First-principles data

Formula & System & Theory & Remark & Energy of the activated complex relative to the free gas and the bare glass [eV] \\
\hline
standard-density a-SiO2 network prepared by the bond-switch technique & reaction Si-O + NH3 → Si-NH2 + H-O of one molecule with one Si-O bond, lowest found in a search over such bonds & rev-vdW-DF2 on r2SCAN+rVV10 geometries & barely checked against measurements; the glass is a bond-switching model; probably about 0.2 eV too low, to judge by coupled cluster on molecules & 0.42 \\